Simulation summary

At the r2SCAN level, Zr4Pt2Pd2AlGa3 in Imm2 shows an average distance from Al to its 11 nearest neighbors of 2.871 Å.